Computed values

formula & space group & case & theory & theoretical E_g [eV] \\
\hline
C3Si & P3m1 & - & PBE & 1.26 \\
RuIn3 & P42/mnm & +3% uniaxial strain along [001], other dimensions held & HSE06@PBE & 0.67 \\
HfZrO4 & R-3m & - & PBE & 3.43 \\
SrBiO2I & Cmcm & -1.5% uniaxial strain along [100], other dimensions held & r2SCAN & 3.24 \\